{"compound": "Hf0.5Zr0.5O2 (polar orthorhombic Pca2₁) doped with Sr on 6.25% of the cation sublattice and charge-balanced by vacancies on 3.12% of O sites", "system": "ε_xx = ε_yy = -2% referred to the polar phase's (111) plane, this phase's own lowest-energy orientation, one SQS realization, Hf15Zr15Sr2O62", "method": "PBEsol", "remark": "not checked against measurements", "smallest pseudocubic lattice constant [angstrom]": 5.020, "intermediate edge length of the pseudocubic cell [angstrom]": 5.088, "longest cell edge in the pseudocubic setting [angstrom]": 5.224}
{"compound": "(Sr, W):ZrO2, antipolar orthorhombic Pbca, Sr/(all cations) = 3.12%, W/(all cations) = 3.12%", "system": "cell and ions relaxed to zero stress, single Zr30SrWO64 SQS cell", "method": "LDA", "remark": "not checked against measurements", "smallest pseudocubic lattice constant [angstrom]": 4.998, "intermediate edge length of the pseudocubic cell [angstrom]": 5.042, "longest cell edge in the pseudocubic setting [angstrom]": 5.216}
{"compound": "La-doped antipolar orthorhombic Pbca HfO2 with 12.5% La on the cation sites and 3.12% charge-compensating O vacancies on the O sites", "system": "ε_xx = ε_yy = 0% referred to the polar phase's (111) plane, this phase's own lowest-energy orientation, one SQS realization, Hf28La4O62", "method": "r2SCAN+rVV10", "remark": "not checked against measurements", "smallest pseudocubic lattice constant [angstrom]": 5.059, "intermediate edge length of the pseudocubic cell [angstrom]": 5.154, "longest cell edge in the pseudocubic setting [angstrom]": 5.274}
{"compound": "(Al, Y)-codoped Pbcn HfO2 with 3.12% Al and 3.12% Y on the cation sublattice and 1.56% compensating vacancies on the O sublattice", "system": "cell and ions relaxed to zero stress, single Hf30AlYO63 SQS cell", "method": "PBEsol", "remark": "not checked against measurements", "smallest pseudocubic lattice constant [angstrom]": 4.943, "intermediate edge length of the pseudocubic cell [angstrom]": 5.179, "longest cell edge in the pseudocubic setting [angstrom]": 5.643}
{"compound": "(Sr, W):Hf0.5Zr0.5O2, antipolar orthorhombic Pbca, Sr/(all cations) = 6.25%, W/(all cations) = 6.25%", "system": "cell and ions relaxed to zero stress, single Hf14Zr14Sr2W2O64 SQS cell", "method": "PBEsol", "remark": "not checked against measurements", "smallest pseudocubic lattice constant [angstrom]": 5.037, "intermediate edge length of the pseudocubic cell [angstrom]": 5.090, "longest cell edge in the pseudocubic setting [angstrom]": 5.240}
{"compound": "HfO2 (polar orthorhombic Pca2₁) doped with Be on 3.12% of the cation sublattice and charge-balanced by vacancies on 1.56% of O sites", "system": "ε_xx = ε_yy = +2% referred to the polar phase's (001) plane, this phase's own lowest-energy orientation, one SQS realization, Hf31BeO63", "method": "r2SCAN+rVV10", "remark": "not checked against measurements", "smallest pseudocubic lattice constant [angstrom]": 4.966, "intermediate edge length of the pseudocubic cell [angstrom]": 5.133, "longest cell edge in the pseudocubic setting [angstrom]": 5.336}
{"compound": "magnesium and tantalum co-doped Hf0.5Zr0.5O2, monoclinic P21/c polymorph, 3.12% and 6.25% of cation sites respectively", "system": "cell and ions relaxed to zero stress, single Zr15Hf14Ta2MgO64 SQS cell", "method": "r2SCAN+rVV10", "remark": "not checked against measurements", "smallest pseudocubic lattice constant [angstrom]": 5.094, "intermediate edge length of the pseudocubic cell [angstrom]": 5.193, "longest cell edge in the pseudocubic setting [angstrom]": 5.267}
{"compound": "nonpolar orthorhombic Pbcn polymorph of HfO2 at cation fractions of 6.25% Si and 6.25% Sn", "system": "cell and ions relaxed to zero stress, single Hf28Si2Sn2O64 SQS cell", "method": "r2SCAN+rVV10", "remark": "not checked against measurements", "smallest pseudocubic lattice constant [angstrom]": 4.869, "intermediate edge length of the pseudocubic cell [angstrom]": 5.140, "longest cell edge in the pseudocubic setting [angstrom]": 5.626}
{"compound": "tetragonal (P42/nmc) ZrO2 with Sr on 6.25% of the cation sites and Nb on 12.5% of the cation sites", "system": "stress-free, one quasi-random Zr26Nb4Sr2O64 cell", "method": "r2SCAN+rVV10", "remark": "not checked against measurements; the tetragonal cell is distorted, and is tetragonal only on average", "smallest pseudocubic lattice constant [angstrom]": 5.097, "intermediate edge length of the pseudocubic cell [angstrom]": 5.119, "longest cell edge in the pseudocubic setting [angstrom]": 5.311}
{"compound": "ZrO2:Na (6.25 cat%) in the monoclinic P21/c phase with compensating V_O on 4.69% of sites", "system": "cell and ions relaxed to zero stress, single Zr30Na2O61 SQS cell", "method": "r²SCAN", "remark": "not checked against measurements", "smallest pseudocubic lattice constant [angstrom]": 5.166, "intermediate edge length of the pseudocubic cell [angstrom]": 5.218, "longest cell edge in the pseudocubic setting [angstrom]": 5.343}
{"compound": "antipolar orthorhombic Pbca Hf0.5Zr0.5O2 with a titanium cation fraction of 12.5%", "system": "ε_xx = ε_yy = -2% referred to the polar phase's (001) plane, this phase's own lowest-energy orientation, one SQS realization, Hf14Zr14Ti4O64", "method": "r²SCAN", "remark": "not checked against measurements", "smallest pseudocubic lattice constant [angstrom]": 4.909, "intermediate edge length of the pseudocubic cell [angstrom]": 5.161, "longest cell edge in the pseudocubic setting [angstrom]": 5.212}
{"compound": "Hf0.5Zr0.5O2 (polar orthorhombic Pca2₁) doped with Ba on 3.12% of the cation sublattice and charge-balanced by vacancies on 1.56% of O sites", "system": "ε_xx = ε_yy = +3% referred to the polar phase's (001) plane, this phase's own lowest-energy orientation, one SQS realization, Zr16Hf15BaO63", "method": "r²SCAN", "remark": "not checked against measurements", "smallest pseudocubic lattice constant [angstrom]": 4.999, "intermediate edge length of the pseudocubic cell [angstrom]": 5.206, "longest cell edge in the pseudocubic setting [angstrom]": 5.447}
{"compound": "P42/nmc tetragonal ZrO2 containing 6.25% calcium and 12.5% tantalum on the metal sites", "system": "cell and ions relaxed to zero stress, single Zr26Ta4Ca2O64 SQS cell", "method": "r2SCAN+rVV10", "remark": "not checked against measurements", "smallest pseudocubic lattice constant [angstrom]": 5.078, "intermediate edge length of the pseudocubic cell [angstrom]": 5.089, "longest cell edge in the pseudocubic setting [angstrom]": 5.208}
{"compound": "antipolar orthorhombic (Pbca) HfO2 with La on 6.25% of the cation sites and compensating vacancies on 1.56% of the O sites", "system": "clamped to the polar phase's (111) plane at +2% biaxial strain, in its own lowest orientation, one quasi-random Hf30La2O63 cell", "method": "r²SCAN", "remark": "not checked against measurements", "smallest pseudocubic lattice constant [angstrom]": 5.106, "intermediate edge length of the pseudocubic cell [angstrom]": 5.128, "longest cell edge in the pseudocubic setting [angstrom]": 5.300}
{"compound": "(Si, Ce):HfO2, antipolar orthorhombic Pbca, Si/(all cations) = 6.25%, Ce/(all cations) = 6.25%", "system": "cell and ions relaxed to zero stress, single Hf28Si2Ce2O64 SQS cell", "method": "PBEsol", "remark": "not checked against measurements", "smallest pseudocubic lattice constant [angstrom]": 5.010, "intermediate edge length of the pseudocubic cell [angstrom]": 5.071, "longest cell edge in the pseudocubic setting [angstrom]": 5.217}
{"compound": "antipolar orthorhombic (Pbca) HfO2 with Se on 1.56% of the anion sites", "system": "stress-free, Hf32O63Se cell", "method": "r2SCAN+rVV10", "remark": "not checked against measurements", "smallest pseudocubic lattice constant [angstrom]": 5.016, "intermediate edge length of the pseudocubic cell [angstrom]": 5.061, "longest cell edge in the pseudocubic setting [angstrom]": 5.243}